Be16Os6Ni7 (space group Fm-3m), spin-unpolarized by r²SCAN → calculated Eg 0.0 eV
MgLiN (space group I-4) by r²SCAN → ΔHf -0.8 eV atom⁻¹
CaRuF5 (space group C2/c) by GGA-PBE → ΔHf -2.6 eV atom⁻¹
TaCs2OI5 (space group I4mm) by r2SCAN+rVV10 → average electron effective mass 1.04 mₑ